Calculated properties

* Mg5PdZn4 (space group P4/mmm): r2SCAN meta-GGA volume 17 Å³ per atom
* NaAuF₅ (space group P1̄): r2SCAN meta-GGA minimum Au–F interatomic distance 1.91 Å, minimum Na–F interatomic distance 2.30 Å
* LaTc₂C₂ (space group Fddd): r2SCAN meta-GGA absolute value of eQV_zz/h at the technetium nucleus 32.4 MHz, highest-frequency Tc NQR line 5.33 MHz, main component V_zz of the EFG tensor at C -1.73 ×10²¹ V/m², (V_xx − V_yy)/V_zz at the C site 0.66
* V2Fe3Rh3 (space group Pmmm): r2SCAN meta-GGA average volume of vanadium atoms by Bader partitioning 9.8 Å³, average volume of iron atoms by Bader partitioning 11.7 Å³, average volume of rhodium atoms by Bader partitioning 16.7 Å³